DFT-HSE06 run on GeAsSe [Pnna], substitutional Bi impurity at the Se site finished: d_min(Bi–Ge), q = +1 = 2.75 Å, displacement of Bi from the lattice site in charge state +1 = 0.73 Å, d_min(Bi–Ge), q = 0 = 2.68 Å, displacement of Bi from the lattice site in charge state 0 = 0.46 Å, d_min(Bi–Ge), q = -1 = 2.64 Å, displacement of Bi from the lattice site in charge state -1 = 0.42 Å